Calculated properties

Calculations on HgBe3S2Te2 in Cm with DFT-PBEsol yield an E_form of -0.5 eV per atom.
With r2SCAN+D3(BJ), we obtain for K2ZrTeO6 in Fm-3m an E_form of -2.3 eV per atom.
Calculations on Al₂In₃Sb₃As₂ in R3m, no. 160 with DFT-HSE06 yield an E_form of -0.3 eV per atom.
With DFT-PBEsol, we obtain for cubic YOH in F-43m, no. 216 an E_form of -2.4 eV per atom.
With HSE06+D3(BJ), we obtain for VSnS₃Se in P3m1, no. 156 an E_form of -0.6 eV per atom.
With DFT (LDA), we obtain for KGeP in R3m, no. 160 an E_form of -0.4 eV per atom.
Calculations on KRhSe₂ (potassium rhodium selenide) in R3m, no. 160 with RPA@r2SCAN yield an E_form of -0.8 eV per atom.
With RPA@r2SCAN, we obtain for TiLiNO in P-6m2, no. 187 an E_form of -2.0 eV per atom.
With SevenNet-0 (machine-learned potential), we obtain for YScGe₂ (yttrium scandium germanide) in Amm2, no. 38 an E_form of -0.9 eV per atom.
With DFT-r2SCAN, we obtain for Zn₆Ag₂B (zinc silver boride) in Fm-3m, no. 225 an E_form of 0.2 eV per atom.
With optB86b-vdW, we obtain for Al6P3AsSb2 in P3m1 (remark: doubtful: it includes the strain energy of another functional's geometry) an E_form of -0.4 eV per atom.
Calculations on Ta₃CrRu₄ intermetallic in Im-3m, no. 229 with DFT-r2SCAN yield an E_form of -0.3 eV per atom.
Calculations on Ga5PAs2Sb2 in Imm2 with PBEsol+D3(BJ) (remark: doubtful: it includes the strain energy of another functional's geometry) yield an E_form of -0.2 eV per atom.
When LiF2H (R-3m) is measured, the formation enthalpy is -945.3 kJ/mol (298 K). Calculations on LiF₂H in P6₃/mmc, no. 194 with PET-MAD-S 1.6 (machine-learned potential) yield an E_form of -2.5 eV per atom.
Calculations on GaGe₅ (gallium germanide) in P-6m2, no. 187 with OFR2 (remark: doubtful: it includes the strain energy of another functional's geometry) yield an E_form of 0.4 eV per atom.
With WC, we obtain for LuSr₂AsO₆ in C2/m, no. 12 (remark: doubtful: it includes the strain energy of another functional's geometry) an E_form of -2.7 eV per atom.